Computed values

A sheet of Sb2STe2 (+0.75% biaxial strain in its plane) was studied in HSE06@PBE (remark: doubtful), where its VBM depth below vacuum equals 5.85 eV.

A two-dimensional crystal of SnSSe was studied in revPBE+D3(BJ), where its VBM depth below vacuum equals 6.02 eV.